[PBEsol] Zn2SnSiO6 (space group R3), (0001) biaxial strain, ε∥ = +2.4%, ε⊥ = 0: computed band gap Eg = 1.90 eV
[HSE06@PBE] cubic double perovskite MgSr2TeO6 (space group Fm-3m): computed band gap Eg = 4.42 eV
[optB88-vdW] In2GaAs2Sb (space group P-3m1), biaxial ε∥ = -0.8%, (0001) plane: computed band gap Eg = 0.00 eV
[GLLB-SC] 2H-SnS2, -3% axial strain in the [11-20] direction: computed band gap Eg = 2.23 eV [expt.: unstrained SnS2 (CdI2 type, berndtite, P-3m1): band gap 2.2 eV]